{"formula": "trigonal MgLaPd2Ge2", "sg": "P-3m1", "xc": "SevenNet-l3i5 (machine-learned potential)", "lowest optical phonon at the zone centre (negative if imaginary) [cm⁻¹]": 69.77}
{"formula": "orthorhombic strontium pyrotantalate", "sg": "Cmcm", "case": "[100]–[001] shear strain: +2.25%", "xc": "HSE06 hybrid DFT", "calculated band gap [eV]": 4.4, "experiment": "unstrained Sr2Ta2O7 (Cmcm): band gap 4.5 eV"}